First-principles data

crystal  symmetry  case  theory  remark  formation energy E_f [eV]
ZnAl2SnO6  R3, #146  neutral aluminum vacancy (site 1 of 2), 40-atom cell, μ_i = μ_i(pure element)  DFT-PBEsol  -  11.6
Ba4P2S  I4_1/amd, #141  neutral fluorine in an interstitial position, 28-atom cell, μ_i = μ_i(pure element)  DFT-r2SCAN  -  -4.1
CaRh2GeP  I4mm, #107  neutral calcium vacancy, 25-atom cell, μ_i = μ_i(pure element)  DFT-PBEsol  -  2.9
NiAgAl3  P3m1, #156  neutral silver vacancy, 45-atom cell, μ_i = μ_i(pure element)  DFT-r2SCAN  -  0.5
Fe4CoNi11  C2/m, #12  neutral nickel antisite on the iron site (next to 1 Co and 11 Ni), 48-atom cell, μ_i = μ_i(pure element)  DFT-PBEsol  -  0.4
Y4CSn2  I4/mmm  neutral Sn vacancy, 35-atom cell, from the pure elements  MACE-MPA-0 (machine-learned potential)  -  3.0
Sc3Rh4Cu  R-3m, #166  neutral rhodium antisite on the scandium site (8-fold site), 32-atom cell, μ_i = μ_i(pure element)  MACE-MPA-0 (machine-learned potential)  -  2.8
NaIn3  Pm-3m, #221  neutral oxygen in an interstitial position, 32-site supercell, μ_In at the In-rich limit  DFT-PBEsol  -  -2.1
Cd7HgS4Se4  P1, #1  neutral sulfur vacancy (site 2 of 4), 32-atom cell, μ_i = μ_i(pure element)  DFT-HSE06  doubtful: it includes the strain energy of another functional's geometry  2.3
Ca2MnPt4Ga3  P-4m2, #115  neutral nitrogen in an interstitial position, 30-atom cell, μ_i = μ_i(pure element)  MACE-MPA-0 (machine-learned potential)  -  0.6
Ag15InSn4  P4/mmm, #123  neutral native indium interstitial, 40-atom cell, μ_i = μ_i(pure element)  vdW-DF3-opt1  doubtful: it includes the strain energy of another functional's geometry  1.6
Y2CuAl7  P4mm, #99  neutral aluminum vacancy (site 1 of 5), 30-atom cell, μ_i = μ_i(pure element)  DFT-HSE06  doubtful: it includes the strain energy of another functional's geometry  0.6
MgZr2Sn  I4/mmm  neutral Zr-on-Mg antisite, 36-atom cell, from the pure elements  DFT-r2SCAN  -  -0.1
PbO (plumbous oxide)  I4/m, #87  neutral oxygen vacancy, 24-site supercell, μ_Pb at the Pb-rich limit  DFT-r2SCAN  doubtful: it includes the strain energy of another functional's geometry  1.0
CaLaPt2Ni6B2  P6/mmm, #191  neutral boron vacancy, 36-atom cell, μ_i = μ_i(pure element)  SevenNet-l3i5 (machine-learned potential)  -  1.5
Mn11Si5  Pm-3m  neutral Mn vacancy (next to 8 Mn), 32-atom cell, Si-rich  DFT-PBEsol  -  2.0
La8GeTe4S3  R-3m, #166  neutral tellurium vacancy (site 2 of 2), 32-atom cell, μ_i = μ_i(pure element)  PET-OMat-S (machine-learned potential)  -  3.9
Sc10As3Se3  P31m, #157  neutral scandium vacancy (15-fold site), 48-atom cell, μ_i = μ_i(pure element)  r2SCAN+D3(BJ)  -  1.9
CuRhF6  R-3, #148  neutral rhodium antisite on the copper site, 32-atom cell, μ_i = μ_i(pure element)  PET-OMat-S (machine-learned potential)  -  -0.1
GaAl3P4  Amm2, #38  neutral aluminum vacancy (site 2 of 2), 32-atom cell, μ_i = μ_i(pure element)  DFT-PBEsol  -  5.0
LaY3O6  R3  neutral O vacancy (site 2 of 2), 30-atom cell, from the pure elements  MACE-MPA-0 (machine-learned potential)  -  6.5
Au5Ag  P4/mmm  neutral C interstitial, 24-atom cell, Ag-rich  DFT-r2SCAN  -  4.4
Ti6Ni7Al16  Fm-3m  neutral Ni-on-Ti antisite, 29-atom cell, from the pure elements  DFT-HSE06  doubtful: it includes the strain energy of another functional's geometry  1.1
ferroelectric RDP (rubidium dihydrogen orthophosphate)  -  neutral hydrogen vacancy, 32-atom cell, μ_i = μ_i(pure element)  DFT-r2SCAN  -  3.1
ZnIn2S4 (zinc thioindate)  P6_3mc, #186  neutral indium vacancy (4-fold site), 42-atom cell, μ_i = μ_i(pure element)  rev-vdW-DF2  -  3.8
Sc2Rh5P2  P4/mmm  neutral Rh interstitial, 36-atom cell, from the pure elements  DFT-PBEsol  -  2.3
Ca2OsInO6  P2_1/c, #14  neutral oxygen vacancy (next to 1 Ca, 1 In and 1 Os), 40-atom cell, μ_i = μ_i(pure element)  SevenNet-l3i5+D3(BJ) (machine-learned potential)  not the ground state  3.8
Mg4RhAu2Ag  R-3m, #166  neutral magnesium vacancy (next to 1 Ag, 4 Au, 6 Mg and 3 Rh), 32-atom cell, μ_i = μ_i(pure element)  DFT-r2SCAN  -  1.3
Ra2AsI  R-3m, #166  neutral iodine vacancy, 28-atom cell, μ_i = μ_i(pure element)  DFT-PBEsol  -  3.6
CaScAsO  Pmma, #51  neutral arsenic antisite on the calcium site, 32-atom cell, μ_i = μ_i(pure element)  DFT-PBEsol  -  4.9
LaCuO3  P2_1/c, #14  neutral lanthanum vacancy, 40-atom cell, μ_i = μ_i(pure element)  SevenNet-0+D3(BJ) (machine-learned potential)  -  11.1
MnFe8Pt2Pd  Pm  neutral Mn-on-Fe antisite (site 2 of 5), 24-atom cell, from the pure elements  DFT-PBEsol  not the ground state  0.3